SrTa4S8 [No. 12] by r²SCAN → E_above_hull 88 meV per atom, cohesive energy 5.79 eV per atom, theoretical density 5.96 g/cm³, ΔE_f with SOC -1.381 eV per atom
ordered Sr0.5Ca0.5TcO4 [No. 82] by r²SCAN → Tc–O nearest-neighbor distance 1.77 Å, Ca–O nearest-neighbor distance 2.46 Å, Sr–O nearest-neighbor distance 2.53 Å
K3MoO(SH)S3 [Pmn21] by r²SCAN+rVV10 → 3p-projected electron count per K site in the occupied bands 6.0, mean energy of the filled potassium 3p states measured from the valence band edge -12.38 eV, 4d-projected electron count per Mo site in the occupied bands 4.4, mean energy of the filled molybdenum 4d states measured from the valence band edge -3.53 eV, 2p-projected electron count per O site in the occupied bands 4.7, mean energy of the filled oxygen 2p states measured from the valence band edge -3.54 eV
Co3Fe(PO4)4 [No. 6] by r²SCAN+U → elastic stiffness constant C44 57.2 GPa, elastic stiffness constant C55 53.3 GPa, elastic stiffness constant C66 47.9 GPa, elastic stiffness constant C15 -1.9 GPa, elastic stiffness constant C25 -0.7 GPa, elastic stiffness constant C35 -3.8 GPa
Tl2InI5 [No. 8] by r²SCAN+rVV10 → In–I nearest-neighbor distance 2.74 Å, Tl–I nearest-neighbor distance 3.38 Å
CsRbAsP2 [Fmmm] by HSE06 → computed smallest valence-to-conduction band separation at the same k-point 1.24 eV, computed band gap with SOC 1.21 eV
Rb2Co3AcF12 [R-3] by r²SCAN+U → magnetisation μ_0M 0.42 T, electron spin polarisation at ε_F -100 %
C13H15IO4 [No. 1] by r²SCAN+rVV10 → CBM effective mass 1.90 m_e
La2Ir2Al [No. 15] by r²SCAN → K_0 105 GPa
MgCoNi [No. 74] by r²SCAN (remark: metallic, and in good metals electrons carry most of the heat) → Pugh's ratio B/G 2.04, longitudinal speed of sound 5.96 km/s, shear sound velocity 3.24 km/s, average elastic wave velocity v_m 3.62 km/s, Debye temperature T_D 456 K, lower limit of lattice thermal conductivity 1.2 W/m-K
Ca2WMoO6 [C2/m] by r²SCAN+U → Pugh's ratio B/G 2.89, longitudinal speed of sound 6.43 km/s, shear sound velocity 3.13 km/s, average elastic wave velocity v_m 3.51 km/s, Debye temperature T_D 454 K, lower limit of lattice thermal conductivity 1.3 W/m-K
Fe2NiAu [No. 123] by r²SCAN → magnetisation μ_0M 1.52 T, electron spin polarisation at ε_F -44 %
Ti4VH10 [No. 87] by r²SCAN → density of electronic states at ε_F 0.42 per eV per atom
Pd4Au4In [No. 139] by r²SCAN → real dielectric function ε_1(633 nm) -6.9, imaginary part of the dielectric function at 633 nm 13
TiCuZnGa [No. 47] by r²SCAN → absolute value of the nuclear quadrupole coupling constant of copper 9.04 MHz, highest nuclear quadrupole resonance frequency of copper 4.72 MHz, zinc electric field gradient (V_zz) 3.88 ×10²¹ V/m², Zn-site field-gradient asymmetry parameter 0.19, absolute value of the nuclear quadrupole coupling constant of zinc 11.4 MHz, highest nuclear quadrupole resonance frequency of zinc 3.41 MHz
KAgCu2Cl4 [I222] by r²SCAN+rVV10 → energy separation between the two highest valence bands 0.85 eV
ordered TiBr1.5Cl1.5 [No. 6] by r²SCAN+U+rVV10 → electron density-of-states effective mass 16 m_e, N_c at 300 K 1.6e+21 cm⁻³, splitting between the lowest CB and the next like-spin CB 0.00 eV, hole mass 3.0 m_e, DOS effective mass m*_DOS (holes) 7.5 m_e, valence band effective density of states N_v at 300 K 5.2e+20 cm⁻³
Sc3Pd2Al4 [No. 12] by r²SCAN → elastic stiffness constant C11 194 GPa, elastic stiffness constant C12 58.8 GPa, elastic stiffness constant C13 62.2 GPa, elastic stiffness constant C22 211 GPa, elastic stiffness constant C23 86.7 GPa, elastic stiffness constant C33 140 GPa
WO2 (tungsten dioxide) [No. 225] by HSE06 → max. abs. magnetic moment per W atom (within atomic spheres) 1.12 Bohr magnetons
Ba2PtZrO6 [Fm-3m] by GW (G0W0 from r²SCAN) → computed band gap 3.57 eV
La2NiIr4Si3 [No. 115] by r²SCAN → density of electronic states at ε_F 0.50 per eV per atom
TiZn [No. 51] by r²SCAN → worst-axis ρ_0λ 21.4 ×10⁻¹⁶ Ω m²
La2PtAu3Sn4 [No. 115] by r²SCAN → imaginary part of the interband dielectric function at 3 eV 12, imaginary part of the interband dielectric function at 5 eV 7.2
AgGa2 [No. 123] by r²SCAN → hyperbolic window width 0.00 eV, interband ε_2 averaged over 800–2500 nm 34